trigonal intermetallic Zr3RuZn2(10-10) [P-3m1], thickness t = 8.0 Å
functional: DFT (PBEsol)
surface energy: 1.8 J/m²

hexagonal Sc2SeS(11-20) [P63/mmc], thickness t = 9.2 Å
functional: DFT-LDA
remark: doubtful: it includes the strain energy of another functional's geometry
surface energy: 1.3 J/m²

tetragonal intermetallic Y2ScAu2(100) [P4/mbm], thickness t = 11.9 Å
functional: BLYP
remark: doubtful: it includes the strain energy of another functional's geometry
surface energy: 1.2 J/m²

orthorhombic RbInPo(001) [Cmcm], thickness t = 8.3 Å
functional: DFT (PBEsol)
surface energy: 0.3 J/m²

tetragonal intermetallic Pt2NiAg(110) [P4/mmm], thickness t = 5.8 Å
functional: MACE-MPA-0 (machine-learned potential)
surface energy: 1.6 J/m²

orthorhombic tantalum nickel silicide TaNiSi(100) [Pnma], thickness t = 6.2 Å
functional: MACE-MPA-0 (machine-learned potential)
surface energy: 2.9 J/m²

cubic intermetallic MgZrPtPd(110) [F-43m], thickness t = 13.7 Å
functional: DFT-LDA
remark: doubtful: it includes the strain energy of another functional's geometry
surface energy: 1.6 J/m²

orthorhombic calcium copper oxide Ca2Cu3O5(100) [Cmmm], thickness t = 3.8 Å
functional: DFT (r2SCAN)
surface energy: 1.3 J/m²

tetragonal intermetallic Ti3Ru2Pt(101) [P4/mmm], thickness t = 11.7 Å
functional: HISS
remark: doubtful: it includes the strain energy of another functional's geometry
surface energy: 2.7 J/m²

tetragonal CaRuAsF(100) [P4/nmm], thickness t = 6.0 Å
functional: vdW-DF
remark: doubtful: it includes the strain energy of another functional's geometry
surface energy: 1.2 J/m²

rhombohedral intermetallic Ru2PtAg(11-20) [R3m], thickness t = 8.1 Å
functional: PET-OMAD-S (machine-learned potential)
surface energy: 2.4 J/m²

rhombohedral zirconium aluminum nitride Zr6AlN(11-20) [R-3], thickness t = 8.4 Å
functional: DFT (PBEsol)
surface energy: 1.9 J/m²